Computed values

- ordered ScOI0.75Br0.25 (space group Cm, #8): r2SCAN+D3(BJ) (remark: without LO-TO splitting) top optical phonon 579 cm-1
- RhPbF6 (space group R-3, #148): SevenNet-l3i5 (machine-learned potential) (remark: without LO-TO splitting) top optical phonon 498 cm-1